BaIrZn2Al (space group P4/mmm) was studied in r²SCAN, where its unscreened Drude plasma energy equals 3.06 eV, its minimum Drude plasma frequency over polarization directions equals 2.89 eV, its lowest plasmon energy equals 12.11 eV, its solar absorptance of an opaque sample equals 63 %, its daylight transmission at 10 nm thickness equals 33 % and its spectral width of the hyperbolic regime equals 0.00 eV.
Within r²SCAN, cubic HfPdAuGa (space group #216) is found to have an unscreened Drude plasma energy of 5.40 eV, a lowest plasmon energy of 13.37 eV, a plasmonic FOM (−Re ε/Im ε) at 633 nm of 0.48, a solar absorptance of an opaque sample of 42 %, a daylight transmission at 10 nm thickness of 33 % and a mean imaginary dielectric constant ε₂ due to interband transitions at wavelengths of 800 to 2500 nm of 24.
Within r²SCAN, Mg2Zn3Ga2 (space group C2/m) is found to have an unscreened Drude plasma energy of 6.94 eV, a minimum Drude plasma frequency over polarization directions of 4.84 eV, a lowest plasmon energy of 12.66 eV, a plasmonic FOM (−Re ε/Im ε) at 633 nm of 0.48, a solar absorptance of an opaque sample of 26 % and a daylight transmission at 10 nm thickness of 13 %.
Within r²SCAN, rhombohedral YTaN2 (space group #166) is found to have an unscreened Drude plasma energy of 5.89 eV, a minimum Drude plasma frequency over polarization directions of 4.90 eV, a lowest plasmon energy of 14.73 eV, a plasmonic FOM (−Re ε/Im ε) at 633 nm of 1.9, a solar absorptance of an opaque sample of 25 % and a daylight transmission at 10 nm thickness of 47 %.